Computed values

Within r2SCAN meta-GGA, SnBi [Fm-3m] is found to have a density of 8.66 g/cm³, a cohesive energy of 2.67 eV/atom and a states at Fermi level of 0.46 per eV per atom.
Within HSE06 hybrid DFT, the magnesium mercury zinc selenide Mg2HgZn2Se5 [Cm, #8] is found to have a computed band gap of 2.0 eV.
Within r2SCAN meta-GGA, a (20-23) slab of titanium molybdenum nitride TiMoN2 [P-6m2, #187] is found to have a surface energy of 1.9 J/m2.
AgZn2AlSe4 [I-4] was studied in r2SCAN+rVV10, where its energy of formation equals -0.7 eV/atom.
Within r2SCAN meta-GGA, the (100) surface of Hf2Ni7 [C2/m] (no spin) is found to have a surface energy of 2.5 J/m2.
Zr21Nb7C28O [P1] (no spin) was studied in r2SCAN meta-GGA, where its density equals 6.82 g/cm³, its cohesive energy equals 7.60 eV/atom and its states at Fermi level equals 0.222 per eV per atom.
the scandium rhodium telluride Sc7Rh2Te2 [Imm2, #44] was studied in r2SCAN meta-GGA, where its elongation of the equilibrium shape equals 1.41, its flatness of the equilibrium shape equals 1.023, its share of the equilibrium shape on its main form of face equals 41 %, its mean surface energy of the equilibrium shape equals 0.96 J/m², its formation energy of a 5 nm particle equals -0.732 eV per atom and its sphericity of the equilibrium shape equals 0.92.
intermetallic FePd8 [I4/mmm, #139] was studied in r2SCAN meta-GGA, where its energy of formation equals -0.1 eV/atom.
NaGe26Te27 [Fm-3m, #225] was studied in HSEsol, where its energy of formation equals -0.1 eV/atom.
Within r2SCAN+rVV10, the (001) intermetallic FeIn3 surface [P4_2/mnm, #136] is found to have a surface energy of 1.0 J/m2.
Within a fit to the RPA's screening (on r2SCAN's bands), Zn2AgBO4 [I-42m, #121] is found to have an inverse range of the screening of 1.48 Å⁻¹.
In2ZnGeN4 [I-42m, #121] was studied in HSE06 with spin-orbit coupling where it matters, averaged at 300 K, over all directions, where its mean hole mass in HSE06 equals 0.95 mₑ.
A (24-1) slab of mercury tungsten oxide Hg2WO4 [C2/c, #15] was studied in r2SCAN meta-GGA, where its surface energy equals 0.3 J/m2.
A neutral S vacancy in Rb2MoS4 [Pnma] was studied in r2SCAN meta-GGA, where its change of the net moment by a vacancy equals 0.00 μB.
Within r2SCAN+rVV10, the neutral La vacancy in lanthanum ruthenium telluride La5RuTe4 [I4/m, #87] (La-rich growth conditions) is found to have a defect formation energy of 2.6 eV.
LiBa15Sn8Te24 [P1] was studied in HSEsol, where its density equals 5.33 g/cm³ and its energy above competing phases equals 77 meV/atom.
Within r2SCAN meta-GGA, intermetallic Mn3Pd5Sn2 [R-3m, #166] is found to have a density of 9.66 g/cm³, an energy above competing phases of 15 meV/atom, a cohesive energy of 4.19 eV/atom and a states at Fermi level of 0.41 per eV per atom.
The (421) surface of MgPd2In3 [Cmcm] was studied in r2SCAN meta-GGA, where its work function equals 4.2 eV.
the magnesium ruthenium carbide Mg31RuC48 [Cm, #8] was studied in r2SCAN meta-GGA, where its net moment equals 0.0 μB/atom.
Within r2SCAN meta-GGA, the cesium calcium iron phosphide CsCaFe4P4 [P4/mmm, #123] is found to have a volume of 18 Å³/atom.
Within DD-r2SCANH with spin-orbit coupling, ZnSiSbP [I2_12_12_1, #24] is found to have an excess of the least direct gap over the band gap by DD-r2SCANH of 0.00 eV.
Within the study of a defect (r2SCAN, against HSE06's band edges), a substitutional Bi impurity at the Sn site in titanium tin oxide Ti2Sn3O10 [Cmm2, #35] is found to have a defect's formation energy in mid-gap, under the growth that favours it of 1.35 eV.
A (0001) slab of yttrium gallium iodide YGaI [P-3m1, #164] was studied in r2SCAN+rVV10, where its work function equals 4.2 eV.
the magnesium indium selenide Mg3In2Se6 [R3, #146] was studied in r2SCANh, where its computed band gap equals 2.1 eV.
Within r2SCAN meta-GGA, the titanium thallium oxide Ti6Tl2O [I4/mmm, #139] is found to have a volume of 16 Å³/atom.
Within r2SCAN+U+rVV10, WMo7Br16Cl8 [Cm] is found to have a density of 4.39 g/cm³ and an energy above competing phases of 38 meV/atom.
A substitutional Mn impurity at the Ge site in SnBe2GeAs4 [I-4, #82] was studied in r2SCAN, against HSE06's band edges, where its defect's acceptor level, above the valence-band top equals 0.30 eV and its defect's deepest level, from the nearer band edge equals 0.48 eV.
A (100) slab of carrollite (Co2CuS4) was studied in RPBE, where its adsorption energy of H by RPBE equals -0.15 eV.
Within PET-MAD, on structures that it relaxed and DFT didn't, the (112) surface of MoFe2B4 [Immm] (remark: on (112), next to B, Fe and Mo) is found to have an energy of N2's fragments side by side by a learned potential, which relaxed the structures of 0.09 eV.
SrZrB2O6 [R-3, #148] was studied in r2SCAN0, where its computed band gap equals 7.8 eV.
A (103) slab of zinc indium lead phosphide ZnIn2PbP4 [I-42m, #121] was studied in r2SCAN meta-GGA, where its surface energy equals 0.7 J/m2.
Within r2SCAN+rVV10, a (110) slab of lithium scandium antimonide LiScSb [P4/nmm, #129] is found to have a surface energy of 0.8 J/m2.